Simulation summary

According to HSE, Au$_4$O(SO$_4$) (P$\bar{4}$) has a calculated energy band gap of 3.2 eV.
At the HSE level, Ta$_2$O$_3$BrCl$_3$ (Cm) shows a calculated energy band gap of 3.6 eV.